With RPBE, we obtain for pseudomorphic Pd on Nb(110) (remark: the same calculation in r2SCAN+rVV10 missed its lab check on wetting) a binding energy per atom of the first monolayer against free atoms (positive if bound) of 4.10 eV and an energy per atom to bury the first monolayer under the substrate's top layer of 0.84 eV.

Calculations on Si3H8 adsorbed on Sc/Si-terminated ScSi(010) (axes c < a < b) with detailed balance with unit sticking on r²SCAN+rVV10//rev-vdW-DF2 (remark: the same calculation in rev-vdW-DF2 missed its lab check on binding energies; some starts fell apart, so it may be short-lived) yield a log10 of the desorption rate constant in s⁻¹ (200 °C) of -5.8, a log10 of the desorption rate constant in s⁻¹ (300 °C) of -1.4 and a log10 of the desorption rate constant in s⁻¹ (400 °C) of 1.8.

Calculations on the product complex of the gas-phase ligand exchange Si(CH3)3(N(CH3)2) + Zn(C2H5)2 → Si(CH2CH3)(CH3)2(N(CH3)2) + Zn(C2H5)(CH3) (singlet state) with ωB97X-D3(BJ) yield an entropy at 298 K and 1 bar relative to the separated reactants of -198.9 J/(mol K), a N-Zn distance (additional bond between the two reactants) of 2.30 Å, a N-Zn Mayer bond order (additional bond between the two reactants) of 0.19 and a total Hirshfeld charge on the first reactant's atoms of -0.07 e.

Calculations on a Ga atom (bonded to 4 O; 3.77 Å from the defect) at interstitial H (charge -1; as H on metal; nearest metals Zn at 1.6 Å, In at 2.0 Å, Zn at 2.5 Å, Zn at 2.5 Å and Ga at 3.0 Å) in am-InGaZnO4 with DFT-r2SCAN (remark: not checked against measurements; a learned potential made the glass; usually not the lowest form at this charge; without the cell's charged background, about 0.2 eV higher per unit of positive charge; with the core hole its sign may differ) yield an initial-state Ga 1s binding-energy shift (relative to its element's mean in the defect-free film) of -0.01 eV and an initial-state Ga 1s binding-energy shift (relative to the same atom without the defect) of -0.10 eV.

Calculations on oxygen vacancy (V_O) in amorphous indium gallium zinc oxide with In:Ga:Zn = 2:3:1 with DFT-HSE06 (remark: a learned potential made the glass; not checked against measurements) yield a standard deviation over sites of the lowest single-hop barrier (charge +2, the vacancy moves) of 0.48 eV.

Calculations on the reaction [C2H3O2]* + Mo(CO)6 → [C2H3O2]Mo(CO)5* + CO at a full inhibitor layer of acetic acid (bound by AcOH → C2H3O2* + ½ H2; 7.4 per nm²) on bare W(110) (1.48 nm² cell) with optB88-vdW//r²SCAN+rVV10 (remark: not checked against measurements) yield a transition-state energy (relative to the separated reactants) of 0.84 eV, an activation barrier (from the adsorbed state) of 1.32 eV, a reaction energy (from the separated reactants to the adsorbed products) of 0.06 eV and a reaction energy (from the separated reactants to the separated products) of 0.25 eV.

Calculations on a Hf monovacancy in monoclinic hafnium oxide (total magnetic moment 1 μB for q = -1 and 0 μB for q = -2, metastable configuration at q = -2) with HISS (remark: one charge is never the lowest (negative U); this method missed its lab check) yield a transition level above valence band (-1/-2) of 3.00 eV and a transition level below conduction band (-1/-2) of 3.58 eV.

Calculations on halite-structured Al0.67Sc0.33N with a cation-site Ca occupancy of 4.17% and an anion-site O occupancy of 4.17% (fully relaxed, single Al30Sc16Ca2N46O2 SQS) with DFT-r2SCAN (remark: the same calculation in r2SCAN+rVV10 missed its lab check) yield an energy relative to the wurtzite phase of 175.3 meV per formula unit.

Calculations on an ordered monolayer of the alkyne C10H18 (R-C≡CH → RCC* + ½ H2, R = octyl) on bare (110)-oriented molybdenum surface with rev-vdW-DF2 (remark: not checked against measurements; a small difference, which magnifies errors) yield a reaction energy per added molecule (on going from 3.58 to 4.09 per nm², negative if favourable) of -3.3 eV and a reaction energy per added molecule (on going from 4.09 to 4.77 per nm², negative if favourable) of -3.7 eV.

With RPBE//rev-vdW-DF2, we obtain for the reaction of adsorbed cyclo[C(C(CH)(CH3))CHCHC(CH3)(O)CHCH] with adsorbed O to adsorbed cyclo[C(C(CH)(CH3))CCHC(CH3)(O)CHCH] and OH on Ru(10-11) an activation barrier from the separately adsorbed reactants of 1.63 eV.

Calculations on the PH(a) → H(a) + P(a) dissociation step on the Si-terminated CoSi2(111) facet with rev-vdW-DF2 (remark: not checked against measurements) yield a reaction energy (each species adsorbed separately) of -0.08 eV.

With DFT-PBEsol, we obtain for shandite-type Pb2Pd3Se2 (geometry optimized at the r²SCAN level) a ballistic conductance per area (across the (0001) plane) of 0.240 ×10¹⁵ S/m², a ballistic conductance per area (across the (10-10) plane) of 0.200 ×10¹⁵ S/m², a ballistic conductance per area (across the (11-20) plane) of 0.195 ×10¹⁵ S/m² and a ballistic conductance per area (across the (10-11) plane) of 0.208 ×10¹⁵ S/m².

With DFT-r2SCAN, we obtain for an In atom (bonded to 4 O; 3.79 Å from the defect) at interstitial H (charge -1; as a hydroxyl; nearest metals In at 2.6 Å, In at 2.6 Å, In at 3.2 Å, Ga at 3.3 Å and Zn at 3.7 Å) in amorphous indium gallium zinc oxide with an atomic ratio of In:Ga:Zn = 3:1:1 (remark: not checked against measurements; a learned potential made the glass; metals trap two of the electrons, and in HSE06 such forms are almost never as stable as charge +1; without the cell's charged background, about 0.2 eV higher per unit of positive charge; with the core hole its sign may differ) an initial-state In 1s binding-energy shift (relative to its element's mean in the defect-free film) of -0.12 eV and an initial-state In 1s binding-energy shift (relative to the same atom without the defect) of 0.01 eV.

With DFT-r2SCAN, we obtain for a Ga atom (bonded to 4 O; 3.92 Å from the defect) at an O vacancy (charge +2; the missing O was bonded to 3 In; nearest metals In at 2.3 Å, In at 2.5 Å, In at 3.0 Å, In at 3.2 Å and In at 3.5 Å) in amorphous indium gallium zinc oxide with an atomic ratio of In:Ga:Zn = 10:1:1 (remark: not checked against measurements; a learned potential made the glass; without the cell's charged background, about 0.2 eV higher per unit of positive charge; with the core hole its sign may differ) an initial-state Ga 1s binding-energy shift (relative to its element's mean in the defect-free film) of 0.40 eV and an initial-state Ga 1s binding-energy shift (relative to the same atom without the defect) of 0.09 eV.

Calculations on the formation of CNH* and H* from CNH2* on the Mo/N-terminated β-Mo2N(001) slab with r²SCAN+rVV10//rev-vdW-DF2 (remark: not checked against measurements; the program warned about an electronic state) yield a reaction energy (each species adsorbed separately) of 0.02 eV.

Calculations on an In atom (bonded to 5 O; 2.56 Å from the defect) at interstitial H (charge +1; as a hydroxyl; nearest metals In at 2.5 Å, In at 2.6 Å, In at 2.7 Å, In at 2.7 Å and In at 3.0 Å) in amorphous In-Ga-Zn oxide (In:Ga:Zn = 5:1:3) with LAK on r²SCAN geometries (remark: such values missed their lab check, which had only other elements; a learned potential made the glass) yield a quadrupole coupling C_Q of ¹¹⁵In of -358 MHz.

Calculations on a Zn atom (bonded to 3 O at 1.86 to 1.95 Å; 3.1 Å from the defect's centre; 1.6 Å into the amorphous InGaZn4O7 from the interface) at an O vacancy with 2 N in place of 2 O beside it (charge +3; spin moment 1 μB; 1.3 Å into the amorphous Al2O3 from the interface) in a stack of a-Al2O3/a-InGaZn4O7 stack with HSE06 ΔSCF (remark: atoms' shifts narrowly missed their lab check; one small model of the interface; the mean of any spin-split line; includes a wider rearrangement of the stack; atoms move off their sites) yield a core-level Zn 2p binding-energy shift (relative to the mean line inside the amorphous InGaZn4O7 without the defect) of 1.29 eV.

With ωB97M-V//ωB97X-D3(BJ), we obtain for the gas-phase dissociative electron attachment e⁻ + InMe3(py) → InMe2(py) + CH3⁻ (py: pyridine) (remark: not checked against measurements) a thermochemical threshold energy at 0 K of 2.80 eV.

Calculations on charge-compensated Mg-doped tetragonal HfO2 (P42/nmc) with Mg on 3.12% of cation sites and vacancies on 1.56% of O sites (in-plane lattice fixed to the polar phase's (111) plane at +3% biaxial strain, most stable orientation of this phase, one Hf31MgO63 special quasirandom structure) with HSE06 on r²SCAN+rVV10 geometries (remark: not checked against measurements; the tetragonal cell is distorted, and is tetragonal only on average) yield a highest filled level relative to the polar Pca21 film's (aligned at the anions) of 0.00 eV and a lowest empty level relative to the polar Pca21 film's (aligned at the anions) of 0.35 eV.

With rev-vdW-DF2, we obtain for interstitial Li inside the layer in free-standing monolayer 2H-MoTe2 (remark: the same atoms are lower as another defect; not checked against measurements) a formation energy when neutral (from bcc Li) of 1.47 eV.

Calculations on ring opening of adsorbed cyclo[C(CH3)(O)CHCHCHCH] to CH3C(O)CHCHCHCH* on Ir(111) with harmonic transition-state theory on r²SCAN+rVV10//rev-vdW-DF2 (remark: the same calculation in rev-vdW-DF2 missed its lab check on barriers) yield a log10 of the forward rate constant in s⁻¹ (200 °C) of 5.9, a log10 of the forward rate constant in s⁻¹ (300 °C) of 7.2, a log10 of the forward rate constant in s⁻¹ (400 °C) of 8.2 and a log10 of the backward rate constant in s⁻¹ (300 °C) of 3.8.

Calculations on the reaction Al(N(CH3)2)(iPr-amd)* → Al(N(CH3)2)* + iPr-amd* on Al/Ni-terminated NiAl(110) (iPr-amd: N,N'-diisopropylacetamidinate) with rev-vdW-DF2 (remark: this method puts whole depositions too far uphill) yield a reaction energy (each species adsorbed separately) of 0.99 eV.

Calculations on the complex formed by H at an interstitial site and C at an interstitial site in silicon-I (charge +1, Cs symmetry, local vibrational mode: the 7th highest of 7, mostly of atoms other than the defect's H and C) with DFT-r2SCAN yield a share of the mode's kinetic energy (on a nearby Si, the 3rd highest in share of 4 such) of 0.06 and a share of the mode's kinetic energy (on a nearby Si, the 4th highest in share of 4 such) of 0.04.

With ωB97M-V/SMD//B3LYP-D4, we obtain for H3PO4-induced splitting of Si(OH)3-OSi(OH)3 (SiO2 model cluster) at its Si–O bond under aqueous conditions (1 M etchant, 3 more waters treated explicitly, associative channel) (remark: this method missed its lab check) a Gibbs energy barrier at 25 °C (largest rise from the reactants or any minimum reached first) of 74.7 kJ/mol, a log10 of the Eyring rate per bond in s⁻¹ (25 °C, 1 mol/L of etchant) of -0.3 and a log10 of the second-order Eyring rate constant per bond in L mol⁻¹ s⁻¹ (25 °C, dilute limit) of -0.3.

Calculations on the reaction HCl(g) → Cl(surface) + 1/2 H2(g) on TiN(100) slab, initially bare, with Cl surface coverage of 16.8 atoms per square nanometre (0.71 nm² slab cell) with r²SCAN+rVV10 (remark: not checked against measurements; a rebuilt layer, which a real surface needn't reach; the slab may be too thin) yield a mean reaction energy (from zero up to this coverage) of -0.81 eV.

With rev-vdW-DF2, we obtain for Rh(111) with adsorbed AlHCl (remark: a bond is so stretched that an adsorbate may be little more than its pieces; some starts fell apart, so it may be short-lived) a shortest bond from adsorbate Al to surface Rh of 2.43 Å, a shortest bond from adsorbate H to surface Rh of 1.61 Å and a Al-Cl bond length within the adsorbate of 2.10 Å.

Calculations on an O atom (bonded to 3 In; 2.97 Å from the defect) at an O vacancy (charge +2; the missing O was bonded to 4 In; nearest metals In at 2.0 Å, In at 2.4 Å, In at 2.5 Å, In at 2.7 Å and In at 3.2 Å) in am-In2O3 with LAK on r²SCAN geometries (remark: such values missed their lab check; a learned potential made the glass; includes a lasting rearrangement of the glass) yield a quadrupole coupling C_Q of ¹⁷O of 4.66 MHz.

Calculations on BaZn5 (space group Cmcm, no. 63) (structure relaxed with r2SCAN, axes chosen so that a > b > c) with r²SCAN + spin-orbit coupling yield a ballistic conductance per area (across the (111) plane) of 0.414 ×10¹⁵ S/m².

With DFT-r2SCAN, we obtain for the complex formed by the C self-interstitial and As on the Si site in 4H-silicon carbide (polytype 4H, defect charge -1, Si position with 4-fold C coordination at 1.89-1.90 Å) (remark: such values missed their lab check) an initial-state C 1s binding-energy shift from the perfect crystal (one atom 3.3 Å from the defect's centre) of -0.71 eV, an initial-state C 1s binding-energy shift from the perfect crystal (one atom 4.4 Å from the defect's centre) of -0.78 eV and an initial-state C 1s binding-energy shift from the perfect crystal (one atom 4.5 Å from the defect's centre) of -0.71 eV.

With transition-state theory on ωB97M-V//r²SCAN+rVV10, we obtain for the reaction O-H* + HfCp(NMe2)3 → O-Hf(C5H5)(NMe2)2* + HNMe2 (HfCp(NMe2)3 = (cyclopentadienyl)tris(dimethylamido)hafnium) on hydroxylated monoclinic ZrO2(-111) facet bearing 4.5 bridging OH groups per square nanometer (in-plane cell area 1.33 nm², pressure of the gas 10 Pa) (remark: r2SCAN+rVV10 missed its lab check on sticking probabilities; a lower, reacted state exists; includes a rearrangement of the surface) a log10 of the net rate per site in s⁻¹, ignoring competing reactions (150 °C) of 4.1, a log10 of the net rate per site in s⁻¹, ignoring competing reactions (250 °C) of 4.1, a log10 of the net rate per site in s⁻¹, ignoring competing reactions (350 °C) of 4.0 and a log10 of the net rate per site in s⁻¹, ignoring competing reactions (450 °C) of 3.3.

Calculations on oxygen vacancy near the a-HfO2/a-InGaZn4O7 interface (within a-HfO2, 4.3 Å beyond interface 2, first shell of 4 Hf) with DFT-HSE06 (remark: one site in one model) yield a net spin moment (charge state +2) of 0.00 μB and a shortest distance across the vacancy, Hf-Hf (charge state +2) of 3.22 Å.

With r²SCAN ΔSCF on r²SCAN+rVV10 geometries, we obtain for a surface O atom (bonded to H and Si, and to Al of the adsorbate; donating an H bond to O; 0.1 Å above the adsorbate-free surface's top heavy atom) beside intact adsorbed AlCl3 on α-quartz SiO2(0001) with a geminal silanol surface concentration of 9.7 × 10¹⁴ cm⁻² (adsorbate coverage of 0.70 per nm²) (remark: its lab check passed, but had no case like this) a core-level O 1s binding energy (from the vacuum level of the adsorbate-free surface, calibrated to one measured line) of 539.53 eV, a core-level O 1s binding-energy shift (relative to the substrate's own line) of 1.52 eV, an initial-state part of the O 1s shift (relative to the substrate's own line) of 1.35 eV and a final-state (screening) part of the O 1s shift (relative to the substrate's own line) of 0.17 eV.